{"formula": "cubic ScTaRuIr", "sg": "F-43m", "case": "V_{Sc}^{0}, 32-atom supercell", "xc": "PBEsol", "electronic density of states near the Fermi level (within about 0.4 eV) [states/eV per atom]": 0.750}